r2SCAN+rVV10 run on Ru(0001) with 1 ML of H in fcc sites, surface Ru atom (bonded to 2 H and 9 Ru, and to C of the adsorbate; 0.1 Å above the adsorbate-free surface's top heavy atom) beside intact adsorbed C2H2, coverage 0.99 per nm² (remark: at best metastable, as a reacted form is lower; a bond of the surface opens) finished: shortest bond length Ru-H = 1.82 Å, longest bond length Ru-H = 1.83 Å, shortest bond length Ru-Ru = 2.63 Å, longest bond length Ru-Ru = 2.75 Å, bond length Ru-C (to the adsorbate) = 2.04 Å